According to r2SCAN+rVV10, Pd2S3 (R-3m) has a volumetric mass density of 5.920 g/cm^3, an average nearest-neighbor distance ⟨d_NN⟩ of 2.363 Å, a unit-cell edge length a of 3.574 Å, a cell parameter along the c axis of 47.01 Å and a mean S-site bond distance (CN = 3) of 2.369 Å. At the r2SCAN level, YAgS2O8 (C2/m, monoclinic) shows a volumetric mass density of 3.642 g/cm^3, an average nearest-neighbor distance ⟨d_NN⟩ of 1.598 Å, a unit-cell edge length a of 8.640 Å, a unit-cell parameter b of 5.550 Å, a cell parameter along the c axis of 7.422 Å and a ∠(a, c) of the conventional cell of 94.85 °. According to HSE06+D3, BTe (Fmm2, orthorhombic) has a volumetric mass density of 5.520 g/cm^3, an average nearest-neighbor distance ⟨d_NN⟩ of 1.998 Å, a unit-cell edge length a of 3.528 Å, a unit-cell parameter b of 15.47 Å, a cell parameter along the c axis of 6.104 Å and a mean Te-site bond distance (CN = 3) of 2.285 Å. At the PBEsol level, GaNaCl3Br (Cc, monoclinic) shows a volumetric mass density of 2.607 g/cm^3, an average nearest-neighbor distance ⟨d_NN⟩ of 2.337 Å, a unit-cell edge length a of 9.820 Å, a unit-cell parameter b of 10.09 Å, a cell parameter along the c axis of 7.175 Å and a ∠(a, c) of the conventional cell of 90.35 °. At the r2SCAN level, TaSi3CGe3 (P3m1, trigonal) shows a volumetric mass density of 5.506 g/cm^3, an average nearest-neighbor distance ⟨d_NN⟩ of 2.220 Å, a unit-cell edge length a of 3.783 Å, a cell parameter along the c axis of 12.05 Å and a mean Ta-site bond distance (CN = 3) of 2.185 Å. At the HSE06+D3 level, Ge2H8N2 (P21/c, monoclinic) shows a volumetric mass density of 2.208 g/cm^3, an average nearest-neighbor distance ⟨d_NN⟩ of 1.273 Å, a unit-cell edge length a of 5.479 Å, a unit-cell parameter b of 6.219 Å, a cell parameter along the c axis of 8.799 Å and a ∠(a, c) of the conventional cell of 114.5 °. According to r2SCAN, ZnInAgGeTe4 (I-4, tetragonal) has a volumetric mass density of 5.381 g/cm^3, an average nearest-neighbor distance ⟨d_NN⟩ of 2.726 Å, a unit-cell edge length a of 6.534 Å, a cell parameter along the c axis of 12.59 Å and a mean In-site bond distance (CN = 4) of 2.819 Å. At the r2SCAN level, Ir6Ru2Cr (C2/m, monoclinic) shows a volumetric mass density of 18.84 g/cm^3, an average nearest-neighbor distance ⟨d_NN⟩ of 2.633 Å, a unit-cell edge length a of 14.05 Å, a unit-cell parameter b of 2.707 Å, a cell parameter along the c axis of 6.717 Å and a ∠(a, c) of the conventional cell of 103.8 °. At the r2SCAN level, BiVO3 (Pm-3m, cubic) (remark: not the ground state) shows a volumetric mass density of 8.717 g/cm^3, an average nearest-neighbor distance ⟨d_NN⟩ of 2.104 Å, a unit-cell edge length a of 3.885 Å and a mean V-site bond distance (CN = 6) of 1.943 Å. According to r2SCAN, PdYbAs (P-62m, hexagonal) (6 GPa) (remark: doubtful: the pseudopotential, basis or grid may have caused an error) has a volumetric mass density of 10.99 g/cm^3, a longest Pd–X distance (X = first-shell neighbor) of 3.215 Å and a relative change in volume ΔV/V_0 of -5.275 %. According to PBEsol, AgPd2Ba2 (C2/c, monoclinic) has a volumetric mass density of 7.745 g/cm^3, an average nearest-neighbor distance ⟨d_NN⟩ of 2.919 Å, a unit-cell edge length a of 10.02 Å, a unit-cell parameter b of 5.965 Å, a cell parameter along the c axis of 8.804 Å and a ∠(a, c) of the conventional cell of 103.9 °. According to r2SCAN, HfZrSbAs (P-3m1) has a volumetric mass density of 8.788 g/cm^3, an average nearest-neighbor distance ⟨d_NN⟩ of 2.740 Å, a unit-cell edge length a of 3.919 Å and a cell parameter along the c axis of 26.50 Å. According to r2SCAN, Hf2LaNaO6 (P4/mmm, tetragonal) has a volumetric mass density of 7.553 g/cm^3, an average nearest-neighbor distance ⟨d_NN⟩ of 2.192 Å, a unit-cell edge length a of 4.052 Å, a cell parameter along the c axis of 8.233 Å and a mean Hf-site bond distance (CN = 6) of 2.049 Å. At the PBEsol level, Ru2Rh3Ag3 (Pmm2) shows a volumetric mass density of 11.88 g/cm^3, an average nearest-neighbor distance ⟨d_NN⟩ of 2.677 Å, a unit-cell edge length a of 4.435 Å, a unit-cell parameter b of 5.459 Å, a cell parameter along the c axis of 4.816 Å and a mean Rh-site bond distance (CN = 12) of 2.735 Å. According to r2SCAN, AlWS4 (C2/m, monoclinic) has a volumetric mass density of 4.945 g/cm^3, an average nearest-neighbor distance ⟨d_NN⟩ of 2.316 Å, a unit-cell edge length a of 11.11 Å, a unit-cell parameter b of 6.769 Å, a cell parameter along the c axis of 6.104 Å and a ∠(a, c) of the conventional cell of 97.32 °. According to HSE06, Zn8SSe2Te5 (Pmm2, orthorhombic) has a volumetric mass density of 5.343 g/cm^3, an average nearest-neighbor distance ⟨d_NN⟩ of 2.522 Å, a unit-cell edge length a of 4.207 Å, a unit-cell parameter b of 16.85 Å, a cell parameter along the c axis of 5.924 Å and a mean Zn-site bond distance (CN = 4) of 2.577 Å. At the PBEsol level, AlMnLi2O4 (Pmn21, orthorhombic) shows a volumetric mass density of 3.248 g/cm^3, an average nearest-neighbor distance ⟨d_NN⟩ of 1.827 Å, a unit-cell edge length a of 6.483 Å, a unit-cell parameter b of 5.378 Å, a cell parameter along the c axis of 4.687 Å and a mean Mn-site bond distance (CN = 4) of 1.890 Å. At the r2SCAN level, ZnCdVN3 (Cm) shows a volumetric mass density of 5.849 g/cm^3, an average nearest-neighbor distance ⟨d_NN⟩ of 1.904 Å, a unit-cell edge length a of 5.748 Å, a unit-cell parameter b of 9.853 Å, a cell parameter along the c axis of 10.86 Å and a ∠(a, c) of the conventional cell of 90.38 °. At the r2SCAN level, CoLaBa2O6 (Fm-3m, cubic) (+1% (001) biaxial strain) shows a volumetric mass density of 6.356 g/cm^3, an average nearest-neighbor distance ⟨d_NN⟩ of 2.133 Å, a shortest bond length from La to its first coordination sphere of 2.307 Å, a longest La–X distance (X = first-shell neighbor) of 2.347 Å and an out-of-plane strain ε_⊥ for the (001) orientation of -0.535 %. At the PBEsol level, Au2GdGe2 (I4/mmm, tetragonal) shows a volumetric mass density of 11.84 g/cm^3, an average nearest-neighbor distance ⟨d_NN⟩ of 2.649 Å, a unit-cell edge length a of 4.330 Å, a cell parameter along the c axis of 10.42 Å and a mean Au-site bond distance (CN = 4) of 2.582 Å. At the r2SCAN+D3(BJ) level, C14H4I6N4 (P-1, triclinic) shows a volumetric mass density of 3.143 g/cm^3, an average nearest-neighbor distance ⟨d_NN⟩ of 1.460 Å, a unit-cell edge length a of 7.282 Å, a cell parameter along the c axis of 9.730 Å and a first-shell ⟨d⟩ at the I site of 2.170 Å. According to r2SCAN+D3(BJ), Ti2WS2Te4 (P3m1, trigonal) has a volumetric mass density of 6.485 g/cm^3, an average nearest-neighbor distance ⟨d_NN⟩ of 2.651 Å, a unit-cell edge length a of 3.475 Å, a cell parameter along the c axis of 20.92 Å and a mean Ti-site bond distance (CN = 6) of 2.734 Å. According to r2SCAN, TaVNi12Ga2 (I4/mmm) has a volumetric mass density of 9.923 g/cm^3, an average nearest-neighbor distance ⟨d_NN⟩ of 2.491 Å, a unit-cell edge length a of 5.050 Å, a cell parameter along the c axis of 14.12 Å and a mean V-site bond distance (CN = 12) of 2.495 Å. As measured, BN (phase not stated) has a density of 2.25 g/cm³ (300 K). According to r2SCAN, BN (R3m) has a volumetric mass density of 3.491 g/cm^3, an average nearest-neighbor distance ⟨d_NN⟩ of 1.563 Å, a unit-cell edge length a of 2.551 Å, a cell parameter along the c axis of 31.41 Å and a mean B-site bond distance (CN = 4) of 1.565 Å.